Calculated properties

| Compound | Symmetry | Case | Method | Result |
|---|---|---|---|---|
| W2SSe3 | Pmn21 | -2.25% biaxial strain in the (001) plane | GW (G0W0 from PBE) | calculated lowest direct band-gap energy E_dir 1.324 eV |
| Bi1 Fe2 La1 O6 | R3 | (112̄0) in-plane biaxial strain of -4.5%, no out-of-plane cell relaxation | GGA-PBE | mean nearest-neighbor separation 2.006 angstrom; smallest first-neighbour distance of oxygen 1.903 angstrom; longest center-to-vertex distance in the O coordination polyhedron 2.058 angstrom |
| zinc blende aluminum phosphide | F4̄3m | (110) in-plane biaxial strain of -3%, no out-of-plane cell relaxation | GGA-PBEsol | ΔE vs. the undeformed cell 25.47 meV/atom; average in-plane normal stress (+ tensile, − compressive) -6.973 GPa |
| Hf2V | P-3m1 | on the lattice of Hf2Ta | GGA-PBEsol | D(E) averaged from about 0.2 eV below to about 0.2 eV above EF 1.300 states/eV per atom |